DFT results

When SrCu3Zn2 (Cmcm, orthorhombic) is calculated with r²SCAN, the Sr 4d contribution to N(E_F) in states per eV per Sr atom is 0.72, the Cu 3d contribution to N(E_F) in states per eV per Cu atom is 0.084 and the Zn 3d contribution to N(E_F) in states per eV per Zn atom is 0.010.